DFT results

Compound & Space group & Method & Result \\
\hline
Na₆O₅Zr & I4mm, tetragonal & r2SCAN + spin-orbit coupling & valence spin splitting 0.00 meV; conduction spin splitting 0.00 meV \\
Co₂Ga₄Ru & I4/mmm, tetragonal & r²SCAN & interband ε2 (3 eV) 6.0; interband ε2 (5 eV) 10 \\
NaTe₂V & C2/m, monoclinic & r2SCAN+rVV10 & states at the Fermi level per eV per atom of its element (V 3d) 0.46; states at the Fermi level per eV per atom of its element (Te 5s) 0.001; states at the Fermi level per eV per atom of its element (Te 5p) 0.26 \\
Co₅RhSc₆ & Cmmm, orthorhombic & r²SCAN & magnetisation 0.019 T; spin polarisation at Fermi level 12 % \\